Calculated properties

ordered Ge$_{0.75}$Si$_{0.25}$ (P$\bar{4}$m2, No. 115), +1.5% equibiaxial strain in (001) by r²SCAN => strain normal to the (001) plane -1.097 %
OsO$_{2}$ (osmium dioxide) (P4$_{2}$/mnm, No. 136), +2% equibiaxial strain in (001) by GGA-PBEsol => strain normal to the (001) plane -1.417 %
Ge2SiC (P-4m2), -3% biaxial strain in the (001) plane by r²SCAN => strain normal to the (001) plane 1.932 %
ordered Ga$_{0.5}$Al$_{0.5}$P (P$\bar{4}$m2, No. 115), +1% equibiaxial strain in (001) by GGA-PBEsol (remark: doubtful) => strain normal to the (001) plane -0.986 %
cubic gallium arsenide, +3% equibiaxial strain in (001) by GGA-PBEsol (remark: doubtful) => strain normal to the (001) plane -2.675 %
cristobalite-type boron arsenate, +1.5% equibiaxial strain in (001) by r²SCAN => strain normal to the (001) plane -1.231 %
rutile SnO2 (P42/mnm), +0.75% biaxial strain in the (001) plane by GGA-PBEsol => strain normal to the (001) plane -0.513 %
Bi$_{2}$O$_{2}$Se (bismuth oxyselenide) (I4/mmm, No. 139), +0.75% equibiaxial strain in (001) by GGA-PBEsol => strain normal to the (001) plane -0.559 %
rutile germanium dioxide, +0.5% equibiaxial strain in (001) by GGA-PBEsol => strain normal to the (001) plane -0.306 %
NaAlSi (P4/nmm, No. 129), +2% equibiaxial strain in (001) by GGA-PBEsol => strain normal to the (001) plane -1.198 %
Al$_{3}$P$_{2}$Sb (I$\bar{4}$m2, No. 119), +1.6% equibiaxial strain in (001) by GGA-PBEsol => strain normal to the (001) plane -1.746 %
ordered AlP$_{0.5}$As$_{0.5}$ (P$\bar{4}$m2, No. 115), +3% equibiaxial strain in (001) by GGA-PBEsol => strain normal to the (001) plane -3.186 %